Simulation summary

We ran HSE06+D3 on ZnInAsSe (R3m) and found that its calculated energy band gap is 1.1 eV.